DFT results

HSE06 ΔSCF on r2SCAN geometries run on amorphous indium-zinc oxide (2:1 In:Zn), O atom (neighbours In at 2.08 Å (which has 6 O), In at 2.10 Å (5 O), In at 2.23 Å (3 O); 2.43 Å from the defect) at an O vacancy with one H 3.1 Å away (charge -1; as H on metal; the missing O was bonded to 3 In; the metals nearest to the vacant site are In at 1.5 Å, In at 2.1 Å, In at 2.4 Å, Zn at 2.4 Å and In at 3.6 Å) (remark: not checked against measurements; a learned potential made the glass; it may ionize in a larger cell; metals trap two of the electrons, and in HSE06 such forms are almost never as stable as charge +1; includes a lasting rearrangement of the glass; without the cell's charged background, about 0.2 eV higher per unit of positive charge) finished: ΔEB(O 1s) with respect to the pristine-film O average = -0.68 eV
HSE06 ΔSCF run on HfO₂/SiO₂ gate stack on Si₀.₇₅Ge₀.₂₅(001) biaxially strained to Si, O atom (bonded to 2 Si at 1.68 Å with an angle of 158°; 1.2 Å from the defect's centre; 0.5 Å into the Si0.75Ge0.25 from the Si0.75Ge0.25/SiO2 interface at the channel's upper face) at a Si vacancy (charge 0; 1.7 Å into the Si0.75Ge0.25 from the Si0.75Ge0.25/SiO2 interface at the channel's upper face) in a stack (remark: atoms' shifts narrowly missed their lab check; one small model of the interface; the alloy is an ordered stand-in; atoms move off their sites; includes this model's interface dipole) finished: O 1s CLS vs. the average BE in the interior of the defect-free a-SiO₂ layer atop the channel = -0.98 eV
HSE06 ΔSCF on r2SCAN geometries run on amorphous In-Zn oxide (In:Zn = 1:3), O atom (of a hydroxyl; neighbours Zn at 2.03 Å (which has 5 O), In at 2.23 Å (5 O); H at 0.977 Å; 0.98 Å from the defect) at two interstitial H from a split H2 (charge 0; as one H on metal and a hydroxyl; the metals nearest to either H are Zn at 1.6 Å, Zn at 1.7 Å, Zn at 2.5 Å, Zn at 2.5 Å and In at 2.7 Å) (remark: a learned potential made the glass; includes a lasting rearrangement of the glass) finished: ΔEB(O 1s) with respect to the pristine-film O average = 1.06 eV
r2SCAN ΔSCF on HSE06 geometries run on a-HfO₂/a-InGaZnO₄ stack, O atom (bonded to 3 Hf at 2.00 to 2.21 Å; 1.8 Å from the defect's centre; 1.8 Å into the amorphous HfO2 from the interface) at an O vacancy (charge +2; 1.8 Å into the amorphous HfO2 from the interface) in a stack (remark: atoms' shifts narrowly missed their lab check; one small model of the interface) finished: O 1s chemical shift from the average binding energy in the bulk-like region of the amorphous HfO₂ in the absence of the defect = 1.01 eV
r2SCAN ΔSCF run on amorphous mixed oxide of indium, gallium and zinc in the atomic proportions 1:3:6, O atom (neighbours Ga at 1.90 Å (which has 4 O), Zn at 1.99 Å (4 O), Zn at 2.07 Å (4 O), Zn at 2.10 Å (4 O); 2.2 Å from the defect) at an O vacancy (charge +2; the missing O was bonded to 2 Ga and 1 Zn; nearest metals Ga at 2.0 Å, Zn at 2.5 Å, Zn at 3.1 Å, Ga at 3.2 Å and Zn at 3.4 Å) (remark: not checked against measurements; a learned potential made the glass; includes a lasting rearrangement of the glass; without the cell's charged background, about 0.2 eV higher per unit of positive charge) finished: ΔEB(O 1s) with respect to the pristine-film O average = 0.93 eV
HSE06 ΔSCF on r2SCAN geometries run on amorphous mixed oxide of indium, gallium and zinc in the atomic proportions 3:1:2, O atom (neighbours Zn at 1.95 Å (which has 4 O), In at 2.13 Å (5 O), In at 2.16 Å (5 O), In at 2.17 Å (6 O); 2.59 Å from the defect) at an O vacancy (charge 0; the missing O was bonded to 4 In; nearest metals In at 2.0 Å, In at 2.1 Å, In at 2.2 Å, In at 2.6 Å and Ga at 3.5 Å) (remark: not checked against measurements; a learned potential made the glass; includes a lasting rearrangement of the glass) finished: ΔEB(O 1s) with respect to the pristine-film O average = 0.05 eV
PBEsol ΔSCF on HSE06 geometries run on a-Al₂O₃/a-InGaZn₄O₇ stack, O atom (bonded to 3 Al at 1.85 to 1.94 Å; 5.0 Å from the defect's centre; 0.6 Å into the amorphous Al2O3 from the interface) at an O vacancy (charge +2; 1.0 Å into the amorphous InGaZn4O7 from the interface) in a stack (remark: atoms' shifts narrowly missed their lab check; one small model of the interface; includes a wider rearrangement of the stack) finished: ΔBE (O 1s, same atom, with defect minus without) = 0.98 eV, O 1s chemical shift due to initial-state effects, relative to the same atom in the defect-free system = 1.11 eV, final-state term of ΔEB(O 1s) relative to the same atom in the defect-free model = -0.13 eV
HSE06 ΔSCF on r2SCAN geometries run on rock-salt magnesium oxide, substitutional vanadium impurity at the Mg site, charge +3, atom: O with 1 V at 1.90 Å and 5 Mg at 2.16 to 2.40 Å, 1.9 Å from the defect (remark: such values missed their lab check) finished: ΔBE(O 1s) vs. defect-free bulk = 2.04 eV
HSE06 ΔSCF on r2SCAN geometries run on amorphous Ga-Zn oxide (Ga:Zn = 1:1), O atom (neighbours Ga at 1.83 Å (which has 4 O), Zn at 1.91 Å (4 O), Zn at 1.94 Å (3 O); 3.03 Å from the defect) at an O vacancy (charge 0; the missing O was bonded to 1 Ga and 2 Zn; nearest metals Ga at 1.5 Å, Zn at 1.6 Å, Zn at 1.8 Å, Zn at 2.9 Å and Zn at 3.8 Å) (remark: not checked against measurements; a learned potential made the glass) finished: ΔEB(O 1s) with respect to the pristine-film O average = -0.89 eV
HSE06 ΔSCF run on Al₀.₂₅Ga₀.₇₅N/SiO₂ heterostructure formed on the polar surfaces of Al₀.₂₅Ga₀.₇₅N, added O atom (bonded to 2 Al at 1.81 to 1.82 Å and 1 Ga at 1.94 Å; 1.0 Å into the Al0.25Ga0.75N from the interface at the N face (000-1) of Al0.25Ga0.75N) at an N dangling bond (backed by two Al and one Ga) with O in place of the N (charge 0; 1.0 Å into the Al0.25Ga0.75N from the interface at the N face (000-1) of Al0.25Ga0.75N) in a stack (remark: atoms' shifts narrowly missed their lab check; one small model of the interface; includes this model's interface dipole) finished: O 1s chemical shift from the average binding energy in the bulk-like region of the amorphous SiO₂ in the absence of the defect = -0.09 eV
HSE06 ΔSCF run on HfO₂/Si(001) interface, O atom (bonded to 4 Hf at 2.16 to 2.22 Å; 4.1 Å from the defect's centre; 3.5 Å into the amorphous HfO2 from the interface) at an O vacancy (charge 0; 1.0 Å into the amorphous HfO2 from the interface) in a stack (remark: atoms' shifts narrowly missed their lab check; one small model of the interface) finished: ΔBE (O 1s, same atom, with defect minus without) = 0.02 eV
HSE06 ΔSCF on r2SCAN geometries run on amorphous mixed oxide of indium, gallium and zinc in the atomic proportions 1:3:2, O atom (neighbours Ga at 1.78 Å (which has 4 O), Ga at 1.83 Å (4 O), Zn at 2.05 Å (4 O); 2.4 Å from the defect) at interstitial H (charge -1; as H on metal; nearest metals Zn at 1.7 Å, Zn at 1.7 Å, Ga at 2.6 Å, Ga at 3.0 Å and Zn at 3.6 Å) (remark: not checked against measurements; a learned potential made the glass; usually not the lowest form at this charge; without the cell's charged background, about 0.2 eV higher per unit of positive charge) finished: ΔEB(O 1s) with respect to the pristine-film O average = 0.31 eV
HSE06 ΔSCF run on SiO₂/Si(001) interface, added O atom (bonded to 2 Si at 1.64 to 1.65 Å with an angle of 136°; 0.7 Å into the Si from the interface) at a Si dangling bond (backed by three Si, a model of the Pb1 centre) with added O (charge 0; spin moment 1 μB; 0.6 Å into the Si from the interface) in a stack (remark: atoms' shifts narrowly missed their lab check; one small model of the interface; the mean of any spin-split line; the defect has rebonded away from its first site; includes this model's interface dipole) finished: O 1s chemical shift from the average binding energy in the bulk-like region of the amorphous SiO₂ in the absence of the defect = -1.62 eV
r2SCAN ΔSCF on r2SCAN+rVV10 geometries run on Si₀.₅Ge₀.₅(100)(2×1) surface with one chlorine atom bonded to each end of every dimer, O atom (bonded to O, and to Si of the surface; O-O 1.51 Å, O-surface Si 1.66 Å) of intact adsorbed O2, adsorbed at a surface density of 0.82 × 10¹⁴ per cm² (remark: not checked against measurements; one random arrangement of the alloy; at best metastable, as a reacted form is lower; a bond of the surface opens; less sure, as electrons probably drifted into a level that the hole pulls down) finished: O 1s CLS relative to O coordinated to 2 H in an isolated H₂O molecule = -2.28 eV, screening contribution to the O 1s binding energy shift with respect to O bound to 2 H atoms in gaseous H₂O = -5.26 eV
PBEsol ΔSCF on r2SCAN+rVV10 geometries run on clean monoclinic HfO₂(1̄11) surface, O atom (bonded to Mo) of intact adsorbed MoOCl4, adsorbed at a surface density of 0.76 × 10¹⁴ per cm² (remark: not checked against measurements; less sure, as electrons probably drifted into a level that the hole pulls down) finished: O 1s XPS chemical shift referenced to the O atom bonded to Mo in the free MoOCl₄ molecule = -2.34 eV
r2SCAN ΔSCF on r2SCAN+rVV10 geometries run on hydroxylated monoclinic ZrO₂(001) surface (7.5 bridging OH/nm²), O atom (in C7H12HfNO; bonded to H and Hf, and to Zr of the surface) of the adsorbed product of the step O-Hf(C5H5)(NMe2)2* + H2O → O-Hf(C5H5)(NMe2)(OH)* + HNMe2 (earlier: HfCp(NMe2)3 binds at O-H and loses NMe2 as HNMe2), adsorbed at a surface density of 0.93 × 10¹⁴ per cm² (remark: not checked against measurements; the product may have lower forms) finished: O 1s CLS relative to O coordinated to 2 H in an isolated H₂O molecule = -3.09 eV, O 1s initial-state shift vs. O bound to 2 H in H₂O(g) = 0.28 eV, screening contribution to the O 1s binding energy shift with respect to O bound to 2 H atoms in gaseous H₂O = -3.37 eV
r2SCAN ΔSCF run on amorphous Ga2O3, O atom (neighbours Ga at 1.79 Å (which has 4 O), Ga at 1.87 Å (5 O), Ga at 1.99 Å (6 O)), defect-free, quenched sample 6 (remark: not checked against measurements; a learned potential made the glass) finished: ΔEB(O 1s) with respect to the pristine-film O average = -0.08 eV
r2SCAN ΔSCF on r2SCAN+rVV10 geometries run on pristine p(2×2)-reconstructed Ge(100) with buckled dimers, O atom (bonded to C, and to Ge of the surface; accepting an H bond from O) of intact adsorbed hexafluoroacetylacetone (enol), adsorbed at a surface density of 0.78 × 10¹⁴ per cm² (remark: not checked against measurements) finished: ΔEB(O 1s) vs. O bonded to C in gas-phase Hhfac = -2.37 eV, initial-state part of the O 1s shift (relative to O bonded to C in gaseous Hhfac) = -0.27 eV, final-state effect on the O 1s binding-energy shift with respect to O bonded to C in gaseous hexafluoroacetylacetone = -2.10 eV
LAK ΔSCF on r2SCAN geometries run on amorphous gallium-zinc oxide (2:1 Ga:Zn), O atom (of a hydroxyl; neighbours Ga at 1.85 Å (which has 4 O), Ga at 2.09 Å (5 O); H at 0.987 Å; 0.99 Å from the defect) at interstitial H (charge +1; as a hydroxyl; nearest metals Ga at 2.3 Å, Ga at 2.4 Å, Ga at 2.6 Å, Zn at 2.6 Å and Zn at 3.0 Å) (remark: a learned potential made the glass; without the cell's charged background, about 0.2 eV higher per unit of positive charge) finished: ΔEB(O 1s) with respect to the pristine-film O average = 1.02 eV
r2SCAN ΔSCF run on amorphous gallium-zinc oxide (1:2 Ga:Zn), O atom (neighbours Ga at 1.89 Å (which has 4 O), Zn at 1.91 Å (3 O), Zn at 2.08 Å (4 O), Zn at 2.11 Å (4 O); 2.95 Å from the defect) at an O vacancy holding one H (charge +1; as H on metal; the missing O was bonded to 1 Ga and 2 Zn; nearest metals Ga at 1.8 Å, Zn at 1.9 Å, Zn at 2.6 Å, Zn at 3.4 Å and Ga at 3.4 Å) (remark: not checked against measurements; a learned potential made the glass; without the cell's charged background, about 0.2 eV higher per unit of positive charge) finished: ΔEB(O 1s) with respect to the pristine-film O average = 0.67 eV
r2SCAN ΔSCF run on amorphous In-Ga oxide (In:Ga = 3:1), O atom (neighbours In at 2.05 Å (which has 5 O), In at 2.08 Å (5 O), In at 2.12 Å (6 O)), defect-free, quenched sample 5 (remark: not checked against measurements; a learned potential made the glass) finished: ΔEB(O 1s) with respect to the pristine-film O average = -0.26 eV
r2SCAN ΔSCF on HSE06+D3(BJ) geometries run on amorphous HfO2 on monolayer MoS2, O atom (bonded to 2 Hf at 1.96 to 1.98 Å with an angle of 136°; 3.1 Å from the defect's centre; 2.1 Å into the amorphous HfO2 from the interface) at an O dangling bond (backed by three Hf) (charge -1; 2.0 Å into the amorphous HfO2 from the interface) in a stack (remark: atoms' shifts narrowly missed their lab check; one small model of the interface) finished: O 1s chemical shift from the average binding energy in the bulk-like region of the amorphous HfO₂ in the absence of the defect = -1.07 eV
PBEsol ΔSCF on HSE06 geometries run on HfO₂/SiO₂ gate stack on Si₀.₅Ge₀.₅(001) biaxially strained to Si, O atom (bonded to 2 Si at 1.65 to 1.66 Å with an angle of 139°; 2.3 Å from the defect's centre; 0.1 Å into the Si0.5Ge0.5 from the Si0.5Ge0.5/SiO2 interface at the channel's upper face) at a Si dangling bond (backed by one Ge, one O and one Si) with added Cl (charge 0; 0.2 Å into the Si0.5Ge0.5 from the Si0.5Ge0.5/SiO2 interface at the channel's upper face) in a stack (remark: atoms' shifts narrowly missed their lab check; one small model of the interface; the alloy is an ordered stand-in; includes this model's interface dipole) finished: O 1s CLS vs. the average BE in the interior of the defect-free a-SiO₂ layer atop the channel = -0.86 eV, ground-state part of the O 1s core-level binding-energy shift vs. the average line in defect-free a-SiO₂ on the channel's upper face = 0.30 eV, final-state (screening) part of the O 1s shift relative to the mean line inside the amorphous SiO₂ on the channel's upper face without the defect = -1.16 eV
r2SCAN ΔSCF run on In₂O₃ in the amorphous phase, O atom (of a hydroxyl; neighbours In at 2.17 Å (which has 5 O), In at 2.33 Å (6 O), In at 2.43 Å (5 O); H at 0.995 Å; 1.0 Å from the defect) at interstitial H (charge -1; as a hydroxyl; nearest metals In at 2.5 Å, In at 2.6 Å, In at 2.8 Å, In at 2.8 Å and In at 3.0 Å) (remark: a learned potential made the glass; it may ionize in a larger cell; metals trap two of the electrons, and in HSE06 such forms are almost never as stable as charge +1; includes a lasting rearrangement of the glass; without the cell's charged background, about 0.2 eV higher per unit of positive charge) finished: ΔEB(O 1s) with respect to the pristine-film O average = 1.00 eV